Calculated properties

Compound	Space group	System	Theory	Remark	Result
Cd1 Se1 Te7 Zn7	Pm	neutral zinc interstitial (Zn_i), vs. pure elements, 32 atoms/cell	PBEsol+D3(BJ)	doubtful: it includes the strain energy of another functional's geometry	E_form 2.0 eV
Mn2 Nb1 Ta3	P4/mmm	-	SevenNet-l3i5 (machine-learned potential)	-	lowest zone-center optical phonon frequency (negative if imaginary) 40.80 cm^-1